DFT results

Nb4N3 (space group I4/mmm, #139), F trapped at a vacancy of Nb, lowest-energy Nb site, F coordinated by 5 Nb and 12 N by r²SCAN -> minimum F-Nb distance 2.40 Å, minimum F-N distance 3.02 Å, distance from F to the nearest ideal Nb lattice site (vacant) 2.06 Å